BN in F-43m, vanadium (V, which isn't a vacancy) on B's site, net spin 1 μB at charge +1 and 2 μB at charge 0 by r2SCAN -> offset ΔQ of the potential energy curve minima for charge states +1 and 0 0.51 amu^½ Å, peak atomic displacement for the +1/0 charge-state pair 0.05 Å
Cl-transfer step from adsorbed SiCl3CH3 to the Co(0001) surface, SiCl3CH3* → SiCl2CH3* + Cl* by RPBE//rev-vdW-DF2 (remark: further bonds break past the saddle) -> transition-state energy relative to the gas-phase reactant 1.38 eV